formula & space group & system & theory & average DOS within approximately ±0.4 eV of the Fermi level [states/eV per atom] \\
\hline
ZrSi2-type HfSi$_2$ & - & substitutional Ge impurity at the Si site (next to 4 Hf and 4 Si), doped with 25% germanium & LDA & 0.256 \\
hexagonal ScSn$_3$ & P6$_3$/mmc & substitutional Lu impurity at the Sc site, doped with 25% lutetium & rSCAN & 0.522 \\